First-principles data

orthorhombic Be1 Hf1 Te1 (Cmcm, No. 63) was studied in DFT-HSE06, where its computed band gap with spin-orbit coupling equals 0.00 eV.